| Formula | System | Theory | Remark | Result |
|---|---|---|---|---|
| amorphous Si3N4 with 4.3 F and 4.3 NH per nm² | reaction Ru(dmbd)(CO)3 → Ru(dmbd)(CO)2* + CO (Ru(dmbd)(CO)3 = tricarbonyl(2,3-dimethylbutadiene)ruthenium), 1.16 nm² cell, gas at 10 Pa | transition-state theory on rev-vdW-DF2//r2SCAN+rVV10 | this method missed its lab check on sticking probabilities; a higher saddle may lie on the way; an unconfirmed saddle; an upper limit; its edge-sharing tetrahedra may be unusually reactive; one patch of a glass that a learned potential made; the slab has a lower form | Arrhenius activation energy for reaction from the adsorbed state (250 °C) 1.76 eV; lg(k/s⁻¹) for the reaction starting from the adsorbed state, 250 °C -3.5; log10 of the reactive uptake coefficient at 250 °C -15.9 |
| a-SiO2 with an OH site density of 4.1 sites/nm² | reaction [C8H17O3P]H* + HfCl4 → [C8H17O3P]HfCl3* + HCl at a full inhibitor layer of octylphosphonic acid (bound by OctPO3H2 + OH* → PC8H18O3* + H2O; 4.1 per nm²), less one molecule per cell,, lateral cell area 1.45 nm², under 10 Pa of gas | transition-state theory on ωB97M-V//r2SCAN+rVV10 | not checked against measurements; a higher saddle may lie on the way; from a constrained structure, not a true saddle; one patch of a glass that a learned potential made; the products lie above the transition state; the reference layer relaxed to a lower form; the slab has a lower form; with estimated vibrations | Arrhenius activation energy for reaction from the adsorbed state (250 °C) 0.14 eV; lg(k/s⁻¹) for the reaction starting from the adsorbed state, 250 °C 11.0; log10 of the reactive uptake coefficient at 250 °C -0.3 |
| bare W(110) | reaction C2H5S* + H2O → EtSH + OH* at a full inhibitor layer of ethanethiol (bound by EtSH → C2H5S* + ½ H2; 6.1 per nm²), 1.48 nm² cell, gas at 10 Pa | transition-state theory on optB88-vdW//r2SCAN+rVV10 | r2SCAN+rVV10 missed its lab check on layers' densities and losses | Arrhenius activation energy for reaction from the adsorbed state (250 °C) 0.37 eV; lg(k/s⁻¹) for the reaction starting from the adsorbed state, 250 °C 4.6; common logarithm of the rate coefficient for the reverse process (per second) at 250 °C 11.8; E_a for desorption of the gaseous product (Arrhenius, 250 °C) 1.15 eV; log10 of the rate coefficient for desorption of the gaseous product in s⁻¹ at 250 °C 7.3; log10 of the reactive uptake coefficient at 250 °C -12.4 |
| bare ruthenium(0001) | reaction Hf(NMe2)4 → C8H23HfN4* + H* (by C-H scission; Hf(NMe2)4 = tetrakis(dimethylamido)hafnium) at a full inhibitor layer of (dimethylamino)dimethyl(octyl)silane (bound by SiMe2(nOct)(NMe2) → SiC12H28N* + ½ H2; 1.9 per nm²), less one molecule per cell,, lateral cell area 1.57 nm², under 10 Pa of gas | transition-state theory on r2SCAN+rVV10 | not checked against measurements; an unconfirmed saddle; the inhibitors move aside, over an unknown barrier; the reference layer relaxed to a lower form; with estimated vibrations | Arrhenius activation energy for reaction from the adsorbed state (250 °C) 0.50 eV; log10 of the first-order pre-exponential factor for reaction of the adsorbed species in s⁻¹ at 250 °C 8.6; lg(k/s⁻¹) for the reaction starting from the adsorbed state, 250 °C 3.8; common logarithm of the rate coefficient for the reverse process (per second) at 250 °C 7.7; log10 of the reactive uptake coefficient at 250 °C -4.5 |
| wz-CoO(0001) with 5.7 bridging OH nm⁻², as a model of the native oxide on cobalt | reaction O-H* + MoO2Cl2 → O-MoO2Cl* + HCl at a full inhibitor layer of butanethiol (bound by BuSH + OH* → C4H9S* + H2O; 5.7 per nm²), less one molecule per cell,, lateral cell area 1.40 nm², under 10 Pa of gas | transition-state theory on HSE06-D3(BJ)//r2SCAN+rVV10 | not checked against measurements; from a constrained structure, not a true saddle; its electronic state is in doubt; the top may be a constrained point on the way into the layer; with estimated vibrations | Arrhenius activation energy for reaction from the adsorbed state (400 °C) 0.39 eV; lg(k/s⁻¹) for the reaction starting from the adsorbed state, 400 °C 9.2; log10 of the reactive uptake coefficient at 400 °C -5.0 |
| amorphous HfO2 with 6.7 OH per nm² | reaction O-[C6H12BO2]* + Hf(NMe2)4 → O-Hf(NMe2)3* + [C6H12BO2]NMe2 (Hf(NMe2)4 = tetrakis(dimethylamido)hafnium) at a full inhibitor layer of pinacolborane (bound by HBpin + H* → BC6H12O2* + H2; 3.3 per nm²), less one molecule per cell,, 1.19 nm² cell, gas at 10 Pa | transition-state theory on r2SCAN+rVV10 | not checked against measurements; from a constrained structure, not a true saddle; one patch of a glass that a learned potential made; the true top may be higher; with estimated vibrations | Arrhenius activation energy for reaction from the adsorbed state (250 °C) 1.42 eV; log10 of the first-order pre-exponential factor for reaction of the adsorbed species in s⁻¹ at 250 °C 7.5; lg(k/s⁻¹) for the reaction starting from the adsorbed state, 250 °C -6.1; common logarithm of the rate coefficient for the reverse process (per second) at 250 °C 8.1; log10 of the reactive uptake coefficient at 250 °C -17.4 |
| bare TiN(100) | reaction Ru(chd)(CO)3 → Ru(chd)(CO)2* + CO* (Ru(chd)(CO)3 = tricarbonyl(1,3-cyclohexadiene)ruthenium) at a full inhibitor layer of 3-hexyne (bound by hexyne → C6H9* + ½ H2; 2.8 per nm²), less one molecule per cell,, 1.78 nm² cell, gas at 10 Pa | transition-state theory on optB88-vdW//r2SCAN+rVV10 | not checked against measurements; from a constrained structure, not a true saddle; with estimated vibrations | Arrhenius activation energy for reaction from the adsorbed state (250 °C) 0.94 eV; lg(k/s⁻¹) for the reaction starting from the adsorbed state, 250 °C 4.0; common logarithm of the rate coefficient for the reverse process (per second) at 250 °C 11.4; lg(r_f / s⁻¹) per site, reverse reaction excluded, T = 250 °C -1.4 |
| bare copper(111) | reaction HfCp2Me2 → Hf(C5H5)2Me* + Me* (HfCp2Me2 = bis(cyclopentadienyl)dimethylhafnium) at a full inhibitor layer of 3-hexyne (bound by hexyne → C6H9* + ½ H2; 2.7 per nm²), lateral cell area 1.48 nm², under 10 Pa of gas | transition-state theory on optB88-vdW//r2SCAN+rVV10 | not checked against measurements; from a constrained structure, not a true saddle; the inhibitors move aside, over an unknown barrier; with estimated vibrations | Arrhenius activation energy for reaction from the adsorbed state (250 °C) 1.57 eV; lg(k/s⁻¹) for the reaction starting from the adsorbed state, 250 °C -3.1; lg(r_f / s⁻¹) per site, reverse reaction excluded, T = 250 °C -10.7 |
| disordered RuO2 layer on Ru(0001), with 3.8 OH per nm² (a model of ruthenium's native oxide) | reaction O-H* + Hf(NMe2)4 → O-Hf(NMe2)3* + HNMe2 (Hf(NMe2)4 = tetrakis(dimethylamido)hafnium) at a full inhibitor layer of 3-hexyne (bound by hexyne → C6H10*; 0.6 per nm²), 1.57 nm² cell, gas at 10 Pa | transition-state theory on rev-vdW-DF2//r2SCAN+rVV10 | not checked against measurements; an unconfirmed saddle; its electronic state is in doubt; one patch of a glass that a learned potential made; with estimated vibrations | Arrhenius activation energy for reaction from the adsorbed state (250 °C) 0.65 eV; lg(k/s⁻¹) for the reaction starting from the adsorbed state, 250 °C 6.8; common logarithm of the rate coefficient for the reverse process (per second) at 250 °C 4.6; log10 of the reactive uptake coefficient at 250 °C 0.0 |
| bare Mo(110) | reaction Mo(CO)6 → Mo(CO)5* + CO* at a full inhibitor layer of hexanethiol (bound by HexSH → C6H13S* + ½ H2; 5.9 per nm²), 1.54 nm² cell, gas at 10 Pa | transition-state theory on r2SCAN+rVV10 | not checked against measurements; a structure isn't fully relaxed; from a constrained structure, not a true saddle; the inhibitors move aside, over an unknown barrier; the top may be a constrained point on the way into the layer; with estimated vibrations | Arrhenius activation energy for reaction from the adsorbed state (250 °C) 4.97 eV; lg(k/s⁻¹) for the reaction starting from the adsorbed state, 250 °C -35.8; log10 of the reactive uptake coefficient at 250 °C -49.6 |
| a-MoO3 with 4.1 OH/nm² (Mo native oxide model) | reaction Ru(EtCp)2 → C14H17Ru* + H* (by C-H scission; Ru(EtCp)2 = bis(ethylcyclopentadienyl)ruthenium) at a full inhibitor layer of butanethiol (bound by BuSH + OH* → C4H9S* + H2O; 4.1 per nm²), lateral cell area 1.46 nm², under 10 Pa of gas | transition-state theory on rev-vdW-DF2//r2SCAN+rVV10 | not checked against measurements; a higher saddle may lie on the way; a surface atom is drawn up, over an unknown barrier; from a constrained structure, not a true saddle; its electronic state is in doubt; one patch of a glass that a learned potential made; with estimated vibrations | Arrhenius activation energy for reaction from the adsorbed state (250 °C) 2.50 eV; lg(k/s⁻¹) for the reaction starting from the adsorbed state, 250 °C -10.5; common logarithm of the rate coefficient for the reverse process (per second) at 250 °C 5.6; lg(r_f / s⁻¹) per site, reverse reaction excluded, T = 250 °C -17.7 |
| amorphous Al2O3 with 7.2 OH per nm² plus the O-MoOF3* groups left by O-H* + MoOF4 → O-MoOF3* + HF | reaction MoOF3* + H2 → MoHOF2* + HF, lateral cell area 1.11 nm², under 10 Pa of gas | transition-state theory on rev-vdW-DF2//r2SCAN+rVV10 | not checked against measurements; a lower path may exist; one patch of a glass that a learned potential made; the slab has a lower form | Arrhenius activation energy for reaction from the adsorbed state (250 °C) 1.31 eV; lg(k/s⁻¹) for the reaction starting from the adsorbed state, 250 °C -2.0; common logarithm of the rate coefficient for the reverse process (per second) at 250 °C 11.0; log10 of the reactive uptake coefficient at 250 °C -15.4 |
| (0001)-oriented wurtzite ZnO with a hydroxyl-terminated surface carrying 5.6 bridged OH groups/nm² | reaction Hf(NMe2)4 → Hf(NMe2)3* + NMe2* (Hf(NMe2)4 = tetrakis(dimethylamido)hafnium) at a full inhibitor layer of (dimethylamino)trimethylsilane (bound by SiMe3(NMe2) + H* → SiC3H9* + C2H7N; 2.8 per nm²), lateral cell area 1.44 nm², under 10 Pa of gas | transition-state theory on r2SCAN+rVV10 | not checked against measurements; an unconfirmed saddle; the polar slab has an unscreened field; with estimated vibrations | Arrhenius activation energy for reaction from the adsorbed state (250 °C) 2.27 eV; log10 of the first-order pre-exponential factor for reaction of the adsorbed species in s⁻¹ at 250 °C 7.7; lg(k/s⁻¹) for the reaction starting from the adsorbed state, 250 °C -14.1; lg(r_f / s⁻¹) per site, reverse reaction excluded, T = 250 °C -24.9 |
| a-Ta2O5 with an OH site density of 4.7 sites/nm² | reaction C2H5O* + H2 → EtOH + H* at a full inhibitor layer of ethanol (bound by EtOH + OH* → C2H5O* + H2O; 4.7 per nm²), lateral cell area 1.27 nm², under 10 Pa of gas | transition-state theory on r2SCAN+rVV10 | this method missed its lab check on layers' densities and losses; a higher saddle may lie on the way; an unconfirmed saddle; one patch of a glass that a learned potential made; the slab has a lower form; with estimated vibrations | Arrhenius activation energy for reaction from the adsorbed state (250 °C) 1.22 eV; log10 of the first-order pre-exponential factor for reaction of the adsorbed species in s⁻¹ at 250 °C 11.7; lg(k/s⁻¹) for the reaction starting from the adsorbed state, 250 °C 0.0; log10 of the reactive uptake coefficient at 250 °C -17.2 |
| 4H-SiC(0001) surface with each outermost Si atom capped by a single H | reaction Si-H* + RuO4 → Si-(RuO4·H)*, lateral cell area 0.98 nm², under 10 Pa of gas | transition-state theory on HSE06-D3(BJ)//r2SCAN+rVV10 | r2SCAN+rVV10 missed its lab check on sticking probabilities; on the hexagonally stacked one of this polytype's two terraces; with estimated vibrations | Arrhenius activation energy for reaction from the adsorbed state (250 °C) 0.40 eV; lg(k/s⁻¹) for the reaction starting from the adsorbed state, 250 °C 8.2; common logarithm of the rate coefficient for the reverse process (per second) at 250 °C -22.9; log10 of the reactive uptake coefficient at 250 °C -3.9 |
| Si(100)-(2×1), with one H on each dimer atom, carrying the product of Si-H* + MoCp2H2 → Si-MoH2(C5H5)* + CpH | reaction MoH2(C5H5)* + H2 → MoH3* + CpH, lateral cell area 1.18 nm², under 10 Pa of gas | transition-state theory on optB88-vdW//r2SCAN+rVV10 | not checked against measurements; a barrierless path may exist; a higher saddle may lie on the way; the precursor's own reaction is doubtful; the saddle covers only part of the step | Arrhenius activation energy for reaction from the adsorbed state (250 °C) 1.42 eV; lg(k/s⁻¹) for the reaction starting from the adsorbed state, 250 °C -5.3; common logarithm of the rate coefficient for the reverse process (per second) at 250 °C 2.4; lg(r_f / s⁻¹) per site, reverse reaction excluded, T = 250 °C -11.4 |
| bare platinum(111) | reaction MoCl5 → MoCl4* + Cl* at a full inhibitor layer of pyridine (bound by pyridine → C5H4N* + ½ H2; 4.2 per nm²), less one molecule per cell,, lateral cell area 1.67 nm², under 10 Pa of gas | transition-state theory on rev-vdW-DF2//r2SCAN+rVV10 | not checked against measurements; an unconfirmed saddle; its electronic state is in doubt; the inhibitors move aside, over an unknown barrier; with estimated vibrations | Arrhenius activation energy for reaction from the adsorbed state (400 °C) 0.10 eV; lg(k/s⁻¹) for the reaction starting from the adsorbed state, 400 °C 12.4; common logarithm of the rate coefficient for the reverse process (per second) at 400 °C 11.2; lg(r_f / s⁻¹) per site, reverse reaction excluded, T = 400 °C 4.1 |